hafnium gallium carbide Hf₂GaC (P6₃/mmc, hexagonal), point defect Heᵢ / DFT (r2SCAN) / binding energy of one added He atom: -1.78 eV / volume that one added He atom takes up: 5.1 Å³ / change of the cell's net moment with one He atom added: 0.00 μB
strontium hafnium tin oxide Sr₂₃Hf₄SnO₃₂ (Cmmm, orthorhombic), (001) surface / DFT (r2SCAN) / surface energy: 0.65 J/m²
Zr-Pd-Au compound ZrPd₄Au₄ (I4/mmm, tetragonal), (110) surface / DFT (r2SCAN) / adsorption energy of whole H2S in r2SCAN: -0.52 eV
In₄Ge₂O₈(OH)F₃ (Pc, monoclinic) / DFT (r2SCAN) / volume: 12.5 Å³ per atom
U-Fe-Ga compound UFeGa (P6̄2m, hexagonal) / DFT (r2SCAN) / formation energy: -0.13 eV per atom
Mg5CdS6 (P31m) / DFT (r2SCAN) / electronic permittivity by r2SCAN: 3.99
Zn₄Te₃S (P4̄3m, cubic) / DFT (r2SCAN) / net magnetic moment: 0.00 μB per atom
Na₃SiTe₃ (P2₁/c, monoclinic) / r2SCAN+rVV10 / formation energy: -0.81 eV per atom
MnP-type PdGe / DFT (PBEsol) / formation energy: -0.51 eV per atom
D022 TaPd₃, (112) surface / DFT-LDA / surface energy: 2.31 J/m²
sigma-phase Nb₂Ir / r2SCAN+rVV10 / density: 12.64 g/cm³ / energy above competing phases: -16 meV/atom / cohesive energy: 7.58 eV/atom / states at Fermi level: 0.77 per eV per atom
lithium calcium antimonide LiCaSb (Pnma, orthorhombic), (100) surface / r2SCAN+rVV10 / surface energy: 0.89 J/m²
Sc3Tc (P63/mmc), (10-11) surface / r2SCAN+rVV10 (remark: perhaps lowered by a distortion) / surface energy: 1.38 J/m²
half-Heusler CuCdSb, (110) surface / DFT (r2SCAN) / work function: 4.46 eV
CeZn5 (P6/mmm) / r2SCAN+rVV10 / share of the equilibrium shape on {0001}: 5.7 %
Sc3GaO6 (R-3) / r2SCAN+rVV10 / bulk modulus: 193 GPa
half-Heusler MgNiBi / DFT (r2SCAN) / shear modulus: 39 GPa / Young's modulus: 101 GPa
magnesium zirconium nitride MgZr₄N₅ (I4/m, tetragonal) / r2SCAN+rVV10 / elongation of the equilibrium shape: 1.01 / flatness of the equilibrium shape: 1 / mean surface energy of the equilibrium shape: 1.82 J/m² / formation energy of a 5 nm particle: -1.705 eV per atom / sphericity of the equilibrium shape: 0.81
ZnAlPS (R3m, rhombohedral), point defect Be_{Al} / the study of a defect (r2SCAN, against HSE06's band edges) / dopant's formation energy in mid-gap: 0.54 eV
Ba-Ir-Sn compound BaIr₂Sn₂ (P4/nmm, tetragonal) / r2SCAN+rVV10 / elongation of the equilibrium shape: 1.01 / flatness of the equilibrium shape: 1 / share of the equilibrium shape on its main form of face: 25 % / mean surface energy of the equilibrium shape: 1.19 J/m² / formation energy of a 5 nm particle: -0.279 eV per atom / sphericity of the equilibrium shape: 0.97
Hg2GeTe4 (I-4), (100) surface / DFT (r2SCAN) / surface energy: 0.26 J/m²
CdTiTeO6 (P312) / hybrid DFT (HSE06) / volume: 12.3 Å³ per atom
RbAsO₂ (Pbcm, orthorhombic) / DFT (r2SCAN) / static permittivity that screens a point charge: 6.5
cubic PbTiO₃, (100) surface / DFT (r2SCAN) / ionization potential: 5.61 eV [lab value: PbTiO3 (P4mm): ionisation energy = 6.9 eV (valence band maximum relative to vacuum)]
RuGa3 (P42/mnm), temperature: 300, doping: 20 / DFT (r2SCAN) / complexity factor with 10²⁰ electrons per cm³ at 300 K: 1.8 / ratio of the best axis's peak power factor with electrons at 300 K to the worst axis's at that doping: 1.0 / complexity factor with 10²⁰ holes per cm³ at 300 K: 3.5 / ratio of the best axis's peak power factor with holes at 300 K to the worst axis's at that doping: 1.7
Y4Fe3Al16 (P4/mmm), (001) surface / DFT (r2SCAN) / surface energy: 1.41 J/m²
MnAs₂Se₄ (R3̄m, rhombohedral) / hybrid DFT (HSE06) / computed least direct gap: 1.28 eV
palladium selenide Pd₃Se (Cmcm, orthorhombic), (001) surface / r2SCAN+rVV10 / surface energy: 1.12 J/m²
zirconium nickel germanide Zr₂NiGe₂ (C2/m, monoclinic), (101̄) surface, NM calculation / DFT-LDA / work function: 4.18 eV
iron hafnium zirconium oxide FeHf₁₄ZrO₃₂ (P1, triclinic) / r2SCAN0 / volume: 11.4 Å³ per atom
calcium cadmium zinc oxide Ca₁₄CdZnO₁₆ (P4mm, tetragonal) / hybrid DFT (HSE06) / net magnetic moment: 0.00 μB per atom
cadmium zinc sulfide CdZnS₂ (P4̄m2, tetragonal), point defect As_{S} / r2SCAN, against HSE06's band edges / defect's acceptor level, above the valence-band top: 1.27 eV / defect's deepest level, from the nearer band edge: 1.27 eV